First-principles data

Calculations on interstitial H in amorphous InGaZnO$_{4}$ (cooling rate of 270 × 10¹² K/s) (sample #1, 168 atoms) with HISS + transition-state theory with r2SCAN prefactors (remark: a learned potential made the glass; the activation energy is too high, to judge by measurements) yield a base-10 logarithm of the defect diffusivity in cm²/s at 100 °C in the +1 charge state of -20.7, a base-10 logarithm of the defect diffusivity in cm²/s at 200 °C in the +1 charge state of -16.5, a base-10 logarithm of the defect diffusivity in cm²/s at 300 °C in the +1 charge state of -13.8 and a base-10 logarithm of the defect diffusivity in cm²/s at 400 °C in the +1 charge state of -11.9.